Computed values

Formula  Space group  Case  Functional  Remark  Electron effective mass [m_e]
KBi₂NbO₆  C2/m, #12  -  GGA-PBEsol  doubtful  1.41
Cs₂K₃AuO₂Te  P-4m2, #115  in the K₃Rb₂AuO₂Te lattice  r²SCAN  -  1.13
C₈H₁₂  C2/c, #15  external pressure of 6 GPa  PBEsol+D3(BJ)  -  1.00
Cs₃Tl₂GaO₆  C2/m, #12  (010) in-plane biaxial strain of +1.5%, no out-of-plane cell relaxation  HSE06  -  0.29
ScAl₆GaN₈  P3m1, #156  -  GGA-PBEsol  -  1.00
Sr₂Zr₃O₈  C2/m, #12  external pressure of 8 GPa  LDA  -  1.18
InB₃N₂As₂  Pmm2, #25  -  rev-vdW-DF2  doubtful: the gap is so narrow that the bands may be inverted  0.08
ZrO₂  P3₁21, #152  -  AM05+U  -  0.79
C₁₆H₂Br₂F₁₀N₄  P-1, #2  external pressure of 2 GPa  r2SCAN+D3(BJ)  doubtful  4.87
La₃CuSiSe₇  P6₃, #173  -  N12  -  1.21
Li2NbVS4  P-6m2  -  r²SCAN  doubtful: the gap is so narrow that the bands may be inverted  0.85
Ga5AlB2N8  P3m1  -  GGA-PBEsol  -  0.30
Ge₃SiC₄  P-6m2, #187  uniaxial strain ε = +1% along [11-20]  r2SCAN+rVV10  -  0.37
Na3LiO4  Amm2  -  vdW-DF3-opt2  -  1.13
Na₅FCl₄  I4/mmm, #139  -  r²SCAN  -  0.48
H₃Se₂  P1, #1  external pressure of 2 GPa  TASK  -  0.42
LiLuNiPb  F-43m, #216  -  HSE06  -  0.46
LaPtSbO6  P312  -  LDA  doubtful  3.09
BaCa₃S₄  P4/mmm, #123  -  LDA  -  0.42
Sn3Si3N8  R3  -  GGA-PBEsol  -  0.23
GeSc₂Te₄  I-4, #82  -  GGA-PBEsol  -  0.74
N  Cmcm, #63  -  HSE06+D3  doubtful  2.25
NaZn₂AlSe₄  Aem2, #39  -  GGA-PBEsol  -  0.15
RbYBiH  R3m, #160  in the RbInBiH lattice  r²SCAN  doubtful  1.71
Sr₂NbN₃  C2/c, #15  (001) in-plane biaxial strain of +2%  GGA-PBEsol  doubtful  2.20
SnSiO4  P4122  -  OFR2  -  0.55
ScAl₃C₃  P6₃/mmc, #194  -  HSE12s  -  0.36
Mg₂SiGeO₆  P1, #1  uniaxial strain ε = -1.5% along [001]  r²SCAN  -  0.44
Mg₄HgO₅  C2/m, #12  -  r²SCAN  -  0.34
Li₃SbO₄  P-43n, #218  -  r²SCAN  -  0.54
ZnN₆  C2, #5  -  GGA-PBEsol  doubtful  1.35
chalcopyrite CuAlSe₂  I-42d, #122  -  r²SCAN  -  0.15